1. TiTa2Co9 (113) surface [P4/mmm, No. 123]: DFT (r2SCAN) electron work function 4.99 eV
2. chromous sulfide (011) surface [P63/mmc, No. 194]: DFT (r2SCAN) electron work function 4.28 eV
3. monoclinic molybdenum(IV) oxide (11-1) surface [P21/c, No. 14]: DFT (r2SCAN) electron work function 4.22 eV; vs experimental value: MoO2 (P21/c): work function 5.9 eV (photoemission spectroscopy)
4. Mn4OsIr2Ga (113) surface [P4/mmm, No. 123]: DFT (r2SCAN) electron work function 4.58 eV
5. dihafnium silicide (110) surface [Pnma, No. 62]: DFT (r2SCAN) electron work function 3.90 eV
6. SrPdSi (100) surface [P213, No. 198]: DFT (r2SCAN) electron work function 3.23 eV
7. TaFe4P2 (211) surface [P42/mnm, No. 136]: DFT (r2SCAN) electron work function 4.47 eV
8. LuTaRu4Sn2 (0001) surface [R-3m, No. 166]: DFT (r2SCAN) electron work function 2.81 eV
9. Mn18Be8AlSi27 [P4mm], (110) surface, no spin: DFT (r2SCAN) electron work function 4.49 eV
10. BaBiAs2 [C2/m], (111) surface: DFT (r2SCAN) electron work function 4.13 eV
11. ZrTiCr2Ge2 [I4mm], (110) surface: DFT (r2SCAN) electron work function 4.03 eV
12. FeNi2 (311) surface [Cmcm, No. 63]: DFT (r2SCAN) electron work function 4.73 eV
13. Mn3Pd (10-10) surface [P63/mmc, No. 194]: DFT (r2SCAN) electron work function 4.47 eV
14. HfTi4Mn2 (10-17) surface [R-3m, No. 166]: DFT (r2SCAN) electron work function 4.24 eV
15. Ni2Pd4CuAg (102) surface [P4/mmm, No. 123]: DFT (r2SCAN) electron work function 4.57 eV
16. Fe3Co2Be (110) surface [P4/mmm, No. 123]: DFT (r2SCAN) electron work function 4.99 eV
17. Pd3Se [Cmcm], (112) surface: DFT (r2SCAN) electron work function 5.09 eV
18. Co2TiIn (11-22) surface [P63/mmc, No. 194]: DFT (r2SCAN) electron work function 4.22 eV
19. Co4Pt [I4/m], (100) surface: DFT (r2SCAN) electron work function 4.38 eV
20. AcCoNi2 [R-3m], (10-14) surface: DFT (PBEsol) electron work function 3.51 eV
21. Ca4ScAsS4 (001) surface [P4/nmm, No. 129]: DFT (r2SCAN) electron work function 2.99 eV
22. Li2NiRh5B2 [P4/mbm], (100) surface: DFT (r2SCAN) electron work function 3.75 eV
23. Pd2GaAs (100) surface [Pmn21, No. 31]: DFT (r2SCAN) electron work function 4.73 eV
24. GdCo (10-10) surface [P63/mmc, No. 194]: DFT (r2SCAN) electron work function 2.38 eV
25. lithium iron arsenide (001) surface [P4/nmm, No. 129]: DFT (PBEsol) electron work function 2.98 eV
26. Co2Pd4P (113) surface [P4/mmm, No. 123]: DFT (r2SCAN) electron work function 4.84 eV
27. Mo3Mn (331) surface [Fm-3m, No. 225]: DFT (r2SCAN) electron work function 4.29 eV
28. CsAuSn2 (210) surface [Fd-3m, No. 227]: DFT (r2SCAN) electron work function 2.62 eV
29. Ti3Mn4Al (112) surface [P4/mmm, No. 123]: DFT (r2SCAN) electron work function 4.35 eV
30. KNi6O12 (110) surface [I4/m, No. 87]: DFT (r2SCAN) electron work function 5.69 eV
31. CrSi2-type niobium digermanide (22-43) surface: DFT (r2SCAN) electron work function 4.38 eV
32. NbMnFeAl (210) surface [F-43m, No. 216]: DFT (r2SCAN) electron work function 4.04 eV